Crystal & Symmetry & System & Functional & Remark & Substitutional energy [eV] \\
\hline
C5 Si3 W2 & #160 & Si-site In (In_Si) (site 2 of 3), sublattice concentration 1/12 & BLYP & doubtful: it includes the strain energy of another functional's geometry & 3.08 \\